Simulation summary

Calculations on the (111) surface of Pt2CuIn (P4/mmm) (ending in Pt2CuIn over Pt2CuIn) with DFT (r2SCAN) yield a work function of 4.86 eV.

With r²SCAN with HSE06 band edges, we obtain for carbon on the nitrogen site in SrMg2N2 (P-3m1) a number of unpaired electrons in the +3 charge state of 0.00, a number of unpaired electrons in the +2 charge state of 1, a number of unpaired electrons in the +1 charge state of 2, a number of unpaired electrons in the 0 charge state of 1 and a number of unpaired electrons in the -1 charge state of 0.00.